Task: estimate the r2SCAN+rVV10 result for the band of the antisymmetric Ge-O stretch of OH bonded to Ge (one mode per cell) at the reacting site before the step Ge-O-H* + HfCl4 → Ge-O-HfCl3* + HCl (earlier: GeCl4 binds at O-H and loses Cl as HCl, then H2O replaces the grafted group's Cl with OH, releasing HCl (three times)) on hydroxylated (101) face of α-cristobalite SiO₂ with 4.9 OH nm⁻² present as single silanols (1.6 nm² per periodic cell) (remark: not checked against measurements).
Answer: infrared intensity I⊥ (per cell, field perpendicular to the surface plane) 81 km/mol

Task: estimate the DFT (PBEsol) result for the band of the Ge-P stretch of PH2 bonded to Ge (one mode per cell) at the reacting site after the step PH3(g) → PH2* + H* (at two bonded surface atoms (bare Ge and bare Ge)) on otherwise H-covered Si(110) (1.3 nm² cell) (remark: not checked against measurements; the product may have lower forms).
Answer: infrared intensity I⊥ (per cell, field perpendicular to the surface plane) 0.7 km/mol

Q: What does DFT (PBEsol) give for the band of the W-F stretch of F bonded to Ru and W (the higher in wavenumber of 2 such; one mode per cell) at the reacting site before the step WF5* → WF4* + F* (earlier: WF6 dissociates at its bond to F) on bare Ru(0001) surface (1.0 nm² per periodic cell) (remark: not checked against measurements)?
A: The infrared intensity I⊥ (per cell, field perpendicular to the surface plane) is 0.0 km/mol.

Task: estimate the DFT (PBEsol) result for the band of the rock of NH2 bonded to Hf and Si (mixed with the twist of NH2 bonded to Hf and Si; one mode per cell) at the reacting site before the step N-HfCl3* + N2H4 → N-HfCl2(NHNH2)* + HCl (earlier: HfCl4 binds at N-H and loses Cl as HCl) on (0001)-oriented β-Si₃N₄ with 6.0 NH₂ and 6.0 NH surface species per nm² (1.5 nm² per periodic cell) (remark: not checked against measurements; less sure, as it couples to atoms that were held).
Answer: infrared intensity I⊥ (per cell, field perpendicular to the surface plane) 12 km/mol